crystal, symmetry, case, method, result
monoclinic ordered GeS0.5Se0.5, P21/m, -, rev-vdW-DF2, direction-averaged hole mass m_h (harmonic mean) 0.477 mₑ
orthorhombic Li1 N3 Na2 O6, Imm2, "(010)-oriented surface, 10.3 Å film", HSE06@PBE, ionization potential 6.48 eV
K8Ag2Au2Bi3Sb, Cm, -, PET-OMat-S+D3(BJ) (machine-learned potential), ΔE_f -0.37 eV per atom
rhombohedral Co9 Mo1 Nb1 Ta1, R3m, -, SevenNet-l3i5 (machine-learned potential), ΔE_f -0.17 eV per atom